r²SCAN with HSE06 band edges run on HfMn on amorphous Al2O3 (remark: a learned potential made the glass; doubtful) finished: Schottky barrier height for holes = 4.879 eV
DFT (r2SCAN) run on a-Y0.6P0.4O1.9 on 4H-SiC (remark: a learned potential made the glass) finished: insulator density = 3.871 g cm⁻³, high-frequency dielectric constant of the insulator = 2.956
DFT (r2SCAN) run on largely disordered Lu3Al on amorphous ZrO2 with 7 O/nm² between them (remark: a learned potential made the glass) finished: work function of the metal surface exposed by separating the interface = 3.285 eV
r²SCAN with HSE06 band edges run on AlN(10-10)/NiP interface (remark: this method failed its lab check) finished: Schottky barrier height for electrons = 2.34 eV, Schottky barrier height for holes = 3.27 eV
r²SCAN+rVV10 run on cubic Pd3Sn(100) deposited on monoclinic Al2O3(100) finished: shortest film–substrate distance = 2.45 Å, interface dipole = 1.17 eV
r²SCAN+rVV10 run on Pt(001) deposited on Y2Si2O7(110) (thortveitite structure) finished: interfacial distance = 2.06 Å
DFT (r2SCAN) run on Si→P substitution at the IrSi(001)/Si(111) junction interface, impurity sheet density 1.3×10¹⁴ cm⁻² (remark: an idealized interface; this method failed its lab check) finished: change in the conduction-band Schottky barrier with dopant segregation (doped − undoped) = -0.49 eV
r²SCAN+rVV10 run on Ru(11-20)–GaS monolayer interface finished: unrelaxed work of separation W_sep = 1.650 J m⁻², interlayer distance = 2.201 Å, contact work function = 4.453 eV, vacuum level shift on adding the 2D layer = -0.018 eV
DFT (r2SCAN) run on Cd2SeTe(001)/RhGe interface finished: interfacial energy per unit area (γ_int) = 1.06 J m⁻²
r²SCAN+rVV10 run on bcc Ta(111) deposited on rhombohedral BaNiF6(11-20) (remark: this method failed a lab check: work of separation) finished: separation work = 4.40 J m⁻²
DFT (r2SCAN) run on N-site S at the interface of TiN(111) with GaN(10-10), impurity sheet density 0.76×10¹⁴ cm⁻² (remark: the contact is strongly strained; the reference site may not be converged; an idealized interface; this method failed its lab check on Si and Ge) finished: ΔE_seg (GaN bulk → interface) = -1.71 eV, ΔE_seg (TiN bulk → interface) = -2.17 eV
DFT (r2SCAN) run on AlSb(110)/AuCu interface finished: interfacial energy per unit area (γ_int) = 0.49 J m⁻²
DFT (r2SCAN) run on film of Ta3Mo on a-HfSiO4 (remark: a learned potential made the glass; this method failed a lab check: effective work function on HfO₂) finished: effective work function = 4.178 eV
r²SCAN+rVV10 run on Hf(0001) on CoSi(001) (FeSi structure) finished: interfacial distance = 2.05 Å
r²SCAN+rVV10 with HSE06 band edges run on ZnPS3 on InSe (remark: this method failed a lab check: barrier for holes) finished: valence band offset (InSe relative to ZnPS3) = 0.305 eV
r²SCAN+rVV10 with HSE06 band edges run on orthorhombic Sr2Ta2O7(010)/cubic ZnSe(110) heterointerface finished: valence band offset (Sr2Ta2O7 relative to ZnSe) = -2.70 eV, conduction band offset (Sr2Ta2O7 relative to ZnSe) = -0.68 eV